A surface O atom (bonded to 2 Zr, and to Al of the adsorbate; 0.1 Å below the adsorbate-free surface's top heavy atom) beside the adsorbed product of the step O-H* + AlEt3 → O-AlEt2* + C2H6 on hydroxylated monoclinic ZrO2(001), with 7.5 bridging OH per nm² (coverage 0.93 per nm²) was studied in r2SCAN+rVV10 (remark: the product may have lower forms), where its shortest bond length O-Zr equals 2.10 Å, its longest bond length O-Zr equals 2.15 Å and its bond length O-Al (to the adsorbate) equals 1.80 Å.